DFT results

r2SCAN+D3(BJ) predicts that S substituting for C in V2AlC MAX phase (P63/mmc) (1 in 8) has a substitution energy of 1.47 eV.
DFT (r2SCAN) predicts that the Ba2SiO4 (010) surface (P21/m) (slab thickness = 8.5 Å) has a calculated minimum direct band gap of 4.008 eV.
hybrid DFT (HSE06) gives the Fe5PtPdNi3 (010) surface (Amm2) (slab thickness = 5.4 Å) a workfunction of 4.43 eV.
OFR2 predicts that a (10-10) thin film of ZrNiAuAl (around 11 Å in thickness) has a workfunction of 3.78 eV.
DFT-LDA gives Ge substituting for C (site 4 of 8) in Ta4MoSi3C8 (P3m1) (1 in 24) a density of states N(E) averaged over approximately EF ± 0.4 eV of 0.383 states/eV per atom.
MS-PBEl gives S substituting for Se in YBiSe (P4/nmm) (12.5% S) (remark: doubtful: the k-mesh, or the interpolation on it, may be too coarse) a density of states N(E) averaged over approximately EF ± 0.4 eV of 0.134 states/eV per atom.
DFT (r2SCAN) predicts that a substitutional Mg atom (MgFe) in α-Fe (substituted fraction x = 1/32) has a density of states N(E) averaged over approximately EF ± 0.4 eV of 0.731 states/eV per atom, a spin polarisation near the Fermi level of -61.66 %, a total spin magnetic moment of the cell of 81.7 Bohr magnetons and a maximum local spin moment of 2.801 Bohr magnetons.
PET-MAD-S 1.6 (machine-learned potential) predicts that a neutral As-on-Ir antisite in LaIrAs2 (R-3m) (32-atom cell, from the pure elements) has an energy of formation of 2.19 eV.